Computed values

At the r²SCAN with HSE06's shift level, amorphous Ge20Se55Te25 (remark: a learned potential made the glass; this method failed a lab check: Tauc gap, between like materials) shows a computed Tauc gap of 1.23 eV. At the r²SCAN with HSE06's shift level, amorphous As25Se60Te15 (remark: a learned potential made the glass) shows a n(1550 nm) of 3.240. According to r²SCAN+rVV10, amorphous Sb50Ga13Si7S30 (remark: a learned potential made the glass) has a mass density of 4.779 g/cm^3, an E of 33.0 GPa, a mean coordination number ⟨r⟩ of 3.12, an average bond distance of 2.604 Å and a formation energy per atom (E_form) of -0.230 eV atom⁻¹. According to r²SCAN with HSE06's shift, amorphous 28.2La2O3–32.1HfO2–25.6PbO–14.1SiO2 (mol%) (remark: a learned potential made the glass) has a computed Tauc gap of 3.62 eV and a n(633 nm) of 2.087. At the r²SCAN with HSE06's shift level, amorphous Ge25S25Se25Te25 (remark: a learned potential made the glass; this method failed a lab check: Tauc gap, between like materials) shows a computed Tauc gap of 1.24 eV. According to r²SCAN with HSE06's shift, amorphous Hf43La39Al18 oxide (remark: a learned potential made the glass) has a computed Tauc gap of 5.60 eV and a n(633 nm) of 2.006. According to r²SCAN, amorphous Ni43Au40P17 (remark: a learned potential made the glass) has a mass density of 12.79 g/cm^3, a mean coordination number ⟨r⟩ of 11.1, an average bond distance of 2.641 Å and a formation energy per atom (E_form) of -0.139 eV atom⁻¹. According to r²SCAN with HSE06's shift, amorphous Sb31Ge7S50Se12 (remark: a learned potential made the glass; this method failed a lab check: Tauc gap, between like materials) has a computed Tauc gap of 2.01 eV. According to r²SCAN+rVV10, amorphous B58Si18Y18Zn6 oxide (remark: a learned potential made the glass) has a mass density of 3.041 g/cm^3, an E of 62.4 GPa, a mean cation coordination number of 4.06, an average bond distance of 1.760 Å and a formation energy per atom (E_form) of -2.84 eV atom⁻¹. At the a learned potential level, amorphous Sb24Si11.5Ga10S54.5 shows a mass density of 3.435 g/cm^3, an atomic density (N) of 36.35 atoms/nm³ and an average coordination of 2.80. According to r²SCAN+rVV10, amorphous C50Si50 at 2.539 g/cm³ (remark: a learned potential made the glass) has an E of 234 GPa, an average bond distance of 1.940 Å, a formation energy per atom (E_form) of 0.244 eV atom⁻¹ and a hydrostatic pressure of -13 GPa. At the r²SCAN+rVV10 level, amorphous C59B22N13H6 (2.664 g/cc) (remark: a learned potential made the glass) shows an E of 381 GPa, a mean coordination number ⟨r⟩ of 3.44, an average bond distance of 1.516 Å, a formation energy per atom (E_form) of 0.213 eV atom⁻¹ and a hydrostatic pressure of 7.7 GPa. According to r²SCAN, amorphous Co53Fe24B18Si5 (remark: a learned potential made the glass) has a mass density of 7.841 g/cm^3, a mean coordination number ⟨r⟩ of 12.2, an average bond distance of 2.436 Å and a formation energy per atom (E_form) of -0.0172 eV atom⁻¹. According to r²SCAN with HSE06's shift, amorphous Ge33Te49S18 (remark: a learned potential made the glass; this method failed a lab check: Tauc gap, between like materials) has a computed Tauc gap of 0.675 eV. According to r²SCAN with HSE06's shift, amorphous Si0.77Al0.23O0.942N0.628 (remark: a learned potential made the glass) has a computed Tauc gap of 5.19 eV and a n(633 nm) of 1.748. At the r²SCAN+rVV10 level, amorphous 62.5PbO–17.5Bi2O3–7.5Nb2O5–12.5WO3 (mol%) (remark: a learned potential made the glass) shows a mass density of 7.578 g/cm^3, an E of 31.5 GPa, a mean cation coordination number of 4.78, an average bond distance of 2.231 Å and a formation energy per atom (E_form) of -1.71 eV atom⁻¹. At the r²SCAN with HSE06's shift level, amorphous Si26Sb5Te69 (remark: a learned potential made the glass; this method failed a lab check: Tauc gap, between like materials) shows a computed Tauc gap of 1.10 eV. At the r²SCAN+rVV10 level, amorphous 82.2TiO2–11.1Nb2O5–6.7SiO2 (mol%) (remark: a learned potential made the glass) shows a mass density of 4.001 g/cm^3, an E of 108 GPa, a mean cation coordination number of 5.53, an average bond distance of 1.935 Å and a formation energy per atom (E_form) of -3.16 eV atom⁻¹. According to r²SCAN, amorphous 40.9La2O3–40.9Sc2O3–18.2HfO2 (mol%) (remark: a learned potential made the glass) has a zero-frequency dielectric constant of 24.8. At the r²SCAN+rVV10 level, amorphous As50Sn10Sb7Te33 (remark: a learned potential made the glass) shows a mass density of 5.560 g/cm^3, an E of 27.1 GPa, a mean coordination number ⟨r⟩ of 2.84, an average bond distance of 2.693 Å and a formation energy per atom (E_form) of 0.0582 eV atom⁻¹. According to r²SCAN, amorphous Si69Al17Ca14 oxide (remark: a learned potential made the glass) has a zero-frequency dielectric constant of 5.82. According to r²SCAN with HSE06's shift, amorphous 76.5SiO2–23.5Al2O3 (mol%) (remark: a learned potential made the glass) has a computed Tauc gap of 6.59 eV and a n(633 nm) of 1.504. At the r²SCAN level, amorphous Ge36In9Se55 (remark: a learned potential made the glass) shows a zero-frequency dielectric constant of 19.7. According to r²SCAN, amorphous Ge15Te44S36Se5 (remark: a learned potential made the glass) has a zero-frequency dielectric constant of 16.0. According to r²SCAN with HSE06's shift, amorphous Si54B25Ca21 oxynitride with 11% N (remark: a learned potential made the glass) has a computed Tauc gap of 5.94 eV and a n(633 nm) of 1.583. According to r²SCAN+rVV10, amorphous Si6Se50Te44 (remark: a learned potential made the glass) has a mass density of 4.884 g/cm^3, an E of 15.5 GPa, a mean coordination number ⟨r⟩ of 2.27, an average bond distance of 2.559 Å and a formation energy per atom (E_form) of 0.0192 eV atom⁻¹. At the r²SCAN level, amorphous Co83Nb17 (remark: a learned potential made the glass) shows a mass density of 8.912 g/cm^3, a mean coordination number ⟨r⟩ of 12.5, an average bond distance of 2.584 Å and a formation energy per atom (E_form) of 0.0862 eV atom⁻¹. At the r²SCAN with HSE06's shift level, amorphous As30Te50Se20 (remark: a learned potential made the glass; this method failed a lab check: Tauc gap, between like materials) shows a computed Tauc gap of 0.813 eV. At the r²SCAN level, amorphous Si53Al34Y13 oxynitride with 40% N (remark: a learned potential made the glass) shows a zero-frequency dielectric constant of 9.06. At the r²SCAN level, amorphous Co59P21Fe20 (remark: a learned potential made the glass) shows a mass density of 7.813 g/cm^3, a mean coordination number ⟨r⟩ of 12.1, an average bond distance of 2.503 Å and a formation energy per atom (E_form) of -0.135 eV atom⁻¹. According to r²SCAN+rVV10, amorphous H42Si24C23N11 (2.406 g/cc) (remark: a learned potential made the glass) has an E of 164 GPa, an average bond distance of 1.810 Å, a formation energy per atom (E_form) of -0.174 eV atom⁻¹ and a hydrostatic pressure of 9.7 GPa. At the r²SCAN+D3 level, amorphous Ge25Ga15S60 (remark: a learned potential made the glass) shows a formation energy per atom (ΔE_f) of -0.419 eV atom⁻¹.